First-principles data

crystal; space group; system; method; remark; result
FeO6Sb2; P-31m; -; PBEsol+SOC; -; "near-Fermi-level density of states (DOS, window half-width ≈ 0.2 eV) 0.485 states/eV per atom; maximum spin magnetic moment on a single atom 3.661 Bohr magnetons; maximum absolute local orbital moment 0.132 Bohr magnetons"
CdFe6Si; R-3m; -; DFT-LDA; doubtful: the result may owe much to the strain of another method's geometry; "near-Fermi-level density of states (DOS, window half-width ≈ 0.2 eV) 0.999 states/eV per atom; spin polarisation near the Fermi level -47.94 %"
CoSi2WZr; I-4m2; +3% biaxial strain in the (001) plane, other dimensions held; DFT (PBEsol); -; "near-Fermi-level density of states (DOS, window half-width ≈ 0.2 eV) 1.005 states/eV per atom; spin polarisation near the Fermi level -31.14 %; maximum spin magnetic moment on a single atom 0.818 Bohr magnetons; strain-induced change in total energy 30.89 meV atom⁻¹; average of the two in-plane principal stresses (tension taken as positive) 10.17 GPa"
Bi3Hg4K; P4/mmm; -4.5% biaxial strain in the (001) plane; DFT-LDA; doubtful; near-Fermi-level density of states (DOS, window half-width ≈ 0.2 eV) 0.511 states/eV per atom
TiPt2Si6; P-3m1; -; OFR2; -; near-Fermi-level density of states (DOS, window half-width ≈ 0.2 eV) 0.413 states/eV per atom
FeHf2Re3; R-3m; -; r2SCAN meta-GGA; -; "near-Fermi-level density of states (DOS, window half-width ≈ 0.2 eV) 0.592 states/eV per atom; spin polarisation near the Fermi level 0.53 %; maximum spin magnetic moment on a single atom 2.601 Bohr magnetons"
Cr2V2W; R-3m; -; DFT (PBEsol); -; "near-Fermi-level density of states (DOS, window half-width ≈ 0.2 eV) 0.591 states/eV per atom; polycrystalline shear modulus in the Voigt-Reuss-Hill approximation 94.12 GPa; Young's modulus (Voigt–Reuss–Hill average) 251.1 GPa; elastic modulus C11 372.4 GPa; elastic modulus C12 177.7 GPa; elastic modulus C13 207.2 GPa"
AgIn2Ni3Zr2; P-4m2; -; r2SCAN+SOC; -; near-Fermi-level density of states (DOS, window half-width ≈ 0.2 eV) 0.634 states/eV per atom